Computed values

Q: What does PBEsol give for Mn at the Σ17 (410)[001] symmetric tilt grain boundary in fcc Cu (1.26 solute atoms per nm²) (remark: the same calculation in r2SCAN missed its lab check)?
A: The most negative segregation energy among the sites, from the most stable site in bulk Cu (negative = attractive) is -0.40 eV.